According to DFT (PBEsol), arsenic at the sulfur position (next to 2 Ac, 3 Na and 1 Y) in AcNa2S4Y (P2/m) (on 1 of 16 sublattice sites) has a net spin magnetisation per cell of 1 μ_B.

According to DFT (PBEsol), a neutral gallium antisite on the phosphorus site (site 1 of 4) in As3GaIn6P4 (P1) (28-atom supercell) (remark: doubtful) has a net spin magnetisation per cell of 0.239 μ_B and a maximum local spin moment of 0.027 μ_B.